Fe5Si in P-3m1, trigonal, +1% biaxial strain in the (0001) plane, other dimensions held | r2SCAN+rVV10 | electronic DOS in a window of about ±0.2 eV centered on the Fermi energy 0.628 states/eV per atom | spin polarization near the Fermi level -46.33 % | largest local magnetic moment (spin contribution) 2.695 μ_B